Computed values

O vacancy defect near the interface of an amorphous Al₂O₃ film with a β-Ga₂O₃(2̄01) substrate, layer: amorphous Al₂O₃, distance from interface 1: 3.7 Å, bonded atoms: 3 Al
functional: r2SCAN meta-GGA
remark: one site in one model; one charge is only metastable; the same calculation in HSE06 missed its lab check
ε(+1/0) above the β-Ga₂O₃ valence band maximum: 3.28 eV